HSE06 predicts that CaPdO3 in P6322 has a theoretical largest Eg near the Fermi energy of 3.416 eV and a theoretical occupied-unoccupied gap of 3.416 eV.

HSE06 predicts that a Sb atom occupying a N lattice site (site 1 of 2) in Al₆N₂P₃As in No. 8 (1 in 6) has a theoretical largest Eg near the Fermi energy of 1.005 eV and a theoretical occupied-unoccupied gap of 1.005 eV.

BEEF-vdW predicts that a Pd atom occupying a Pt lattice site in PtAg₂Cu₃ in No. 8 (1 in 9) has a DOS within ~0.4 eV of EF of 0.321 states/eV per atom.

GGA-PBEsol gives Rh₂CoAl₃ in No. 123 a compression modulus of 205 GPa.

SCAN+rVV10 predicts that Co substituting for Al in K2H2AlOF5 in Cmcm (1 in 4) has a cell spin magnetic moment of 3.999 Bohr magnetons and a largest atomic spin magnetic moment of 3.243 Bohr magnetons.

GGA-PBEsol predicts that a Co₃Ga₂Al₂(10-11) slab in No. 166 (10.2 Å film) has a DOS within ~0.2 eV of EF of 0.628 states/eV per atom, a near-EF spin polarization of -7.60 % and a largest atomic spin magnetic moment of 0.887 Bohr magnetons.

r²SCAN predicts that a P atom occupying a N lattice site (site 5 of 6) in Zn₃Al₂Zr₃N₈ in No. 8 (1 in 16) has a lattice parameter along the a axis of 11.36 Å, a unit-cell parameter b of 6.968 Å, a cell parameter along the c axis of 5.349 Å, an average nearest-neighbor distance at the 4-coordinate dopant site of 2.275 Å and a change in cell volume per atom of 2.944 %.

HSE06 gives the neutral Ru vacancy (11-fold site) in CaRu₆P₄ in No. 187 (33-atom cell) a DOS within ~0.4 eV of EF of 0.370 states/eV per atom.

LAK predicts that Ca₃Hf₂ZrAs₆ in No. 12 has a DOS within ~0.4 eV of EF of 0.109 states/eV per atom.

r²SCAN+D3(BJ)-ATM predicts that a SrVO₃(010) slab in No. 11 (7.9 Å film) has a γ_surf of 0.83 J m⁻².

GGA-PBEsol gives As substituting for Si (next to 3 Mo, 5 Si and 2 W) in W3MoGe2Si6 in C2/m (1 in 18) a substitutional energy of 1.07 eV.

WC gives Li₂AlPt₃Pd₆ in No. 12 (remark: doubtful: it includes the strain energy of another functional's geometry) a mixing enthalpy with respect to P4/mmm LiPtPd₂ and P4/mmm AlPtPd₂ of 3.767 meV per atom.

GGA-PBEsol predicts that a film with its surfaces parallel to the (101) planes of TaRu₅Si₄ (about 9 Å thick (on the ordered crystal's own axes), with Ir for the outermost Ru) has a ⟨dNN⟩ of 2.444 Å, a thickness d from the bottommost to the topmost atom of 7.605 Å and a nearest-neighbor distance between a substituted site and the rest of the film of 2.438 Å.

r²SCAN+SOC gives an Al atom occupying a Cd lattice site in Cu₂CdO₄ in No. 88 (1 in 4) a substitutional energy of -3.15 eV.

GGA-PBEsol gives Pb substituting for Hf (6-fold site) in Hf3Si2 in P4/mbm (1 in 18) a DOS within ~0.4 eV of EF of 0.594 states/eV per atom.

vdW-DF2 gives Ni₂CuAl₄ in No. 160 a DOS within ~0.2 eV of EF of 0.435 states/eV per atom.

MACE-MPA-0 (machine-learned potential) predicts that a neutral Pt-on-Se antisite (site 2 of 2) in Pt₃TeSSe₄ in No. 143 (27-atom cell, from the pure elements) (remark: doubtful: it includes the strain energy of another functional's geometry) has an energy of formation of 0.72 eV.

r²SCAN+D3(BJ) predicts that W₂Se₃Te in No. 10 has a ΔHf of -0.47 eV per atom.

TM predicts that Zn substituting for Ga (site 2 of 3) in Y2IrPd3Ga4 in P-4m2 (1 in 12) (remark: doubtful: it includes the strain energy of another functional's geometry) has a substitutional energy of 0.46 eV.

AM05 gives Ta substituting for Nb (next to 2 Mo, 4 Nb and 2 W) in Nb2WMo4 in Fmm2 (25% Ta) a DOS within ~0.4 eV of EF of 0.595 states/eV per atom.

SevenNet-l3i5+D3(BJ) (machine-learned potential) predicts that the neutral Sn vacancy (next to 2 S and 4 Se) in Sn₃PtS₄Se₄ in No. 6 (24-atom cell, from the pure elements) has an energy of formation of 3.52 eV.

GGA-PBEsol gives a Sn atom occupying an Al lattice site (next to 1 As and 3 P) in In₂Al₃P₂As₃ in No. 8 (1 in 15) a substitutional energy of 1.65 eV.

GAM gives InGaAl₄Sb₆ in No. 8 a ΔHf of 0.22 eV per atom.

HSE06 gives Rb₂AcYSe₄ in No. 10 a theoretical largest Eg near the Fermi energy of 3.019 eV and a theoretical occupied-unoccupied gap of 3.019 eV.

HSE06 predicts that Se substituting for O (site 2 of 2) in BiPO4 in Cmcm (12.5% Se) has a lattice parameter along the a axis of 6.989 Å, a unit-cell parameter b of 6.702 Å, a cell parameter along the c axis of 8.767 Å, an avg. dopant–NN distance of 2.204 Å and a change in cell volume per atom of 25.57 %.

BLYP predicts that a Cs₂AuBr₇(100) slab in No. 139 (4.0 Å film) (remark: doubtful: it includes the strain energy of another functional's geometry) has a γ_surf of 0.09 J m⁻².

HSE06 predicts that a neutral Se-on-S antisite (site 2 of 2) in Pb7S3Se4 in C2/m (42-atom cell) has an average outward displacement of the defect's nearest neighbors of 0.058 Å and a largest displacement magnitude among host-lattice atoms of 0.059 Å.

MACE-MPA-0 (machine-learned potential) predicts that a ScFe₆Ge₆(10-11) slab in No. 191 (11.3 Å film) (remark: not the ground state) has a γ_surf of 1.44 J m⁻².

PET-OMat-S (machine-learned potential) predicts that a Zn atom occupying a Li lattice site in LiCa₂NTe in No. 123 (1 in 6) has a substitutional energy of 0.63 eV.

r²SCAN gives AgCuGeSe₃ in No. 9 a lattice parameter along the a axis of 7.029 Å, a unit-cell parameter b of 12.17 Å, a cell parameter along the c axis of 7.082 Å, a theoretical density of 5.663 g/cc, a ⟨dNN⟩ of 2.416 Å and a β (conventional cell) of 111.4 degrees.

HSEsol predicts that the (010) surface of Ca2Zn3In in Cm (4.5 Å film) has a theoretical bandgap of 0.00 eV.

mBEEF predicts that a Nb₄Mo(110) slab in No. 87 (15.4 Å film) has a workfunction of 3.65 eV.